Crystal & Case & Method & Remark & Result \\
\hline
Br-terminated Ge(111) with one Br per top-layer Ge atom & etch step (*Ge)3GeBr + H2O(g) + H2O(g) → (*Ge)3Ge(OH) + HBr(g) + H2O(g) (H2O replacing Br, with a second H2O as the proton's relay), 1.25 nm^2 surface supercell & ωB97M-V//r2SCAN+rVV10 with a CCSD(T) cluster correction & not checked against measurements & E$_{coads}$ of both molecules before reaction (negative if bound) -0.48 eV; ΔE (separated reactants → separated products) 0.73 eV; reaction energy with products still adsorbed, relative to the separated reactants 0.11 eV; combined desorption energy of the two gas-phase products 0.62 eV \\
α-cristobalite SiO2(101) with 4.9 single silanols per nm² & etch step (*O)SiF(CH3)2 + HF(g) + NH3(g) → *OH + NH3(g) + SiF2(CH3)2(g) (HF breaking the last Si-O back bond, with NH3 as the proton's relay), 1.63 nm² cell & r2SCAN+rVV10 & not checked against measurements; a proton is already shared or passed in the adsorbed state & E$_{coads}$ (both molecules before reaction, negative when bound) -1.86 eV \\
β-Si$_3$N$_4$(0001) with OH and NH coverages of 6.0 and 6.0 nm⁻² & etch step (*N)2(*NH)SiF + HF(g) + HF(g) → (*N)(*NH)SiF2 + *NH + HF(g) (HF breaking the Si-N back bond (to *N), with a second HF as the proton's relay), supercell cross-section 1.50 nm² & r2SCAN+rVV10 & not checked against measurements; the surface is metastable, as it has a lower form & E$_{coads}$ (both molecules before reaction, negative when bound) -1.19 eV \\